- non-crystalline In-Zn oxide of metal composition In:Zn = 5:1, In atom (with a share of the trapped electrons; neighbours O at 2.06, 2.22, 2.23 and 2.37 Å; nearest metal In at 2.93 Å; 1.95 Å from the defect) at an O vacancy holding one H (charge -1; as H on metal; the missing O was bonded to 3 In; nearest metals In at 1.7 Å, In at 1.9 Å, In at 2.3 Å, Zn at 3.0 Å and In at 3.8 Å): LAK on r²SCAN geometries (remark: such values missed their lab check, which had only other elements; a learned potential made the glass; it may ionize in a larger cell; metals trap two of the electrons, and in HSE06 such forms are almost never as stable as charge +1) ¹¹⁵In quadrupolar coupling constant C_Q -197 MHz, EFG asymmetry parameter η 0.84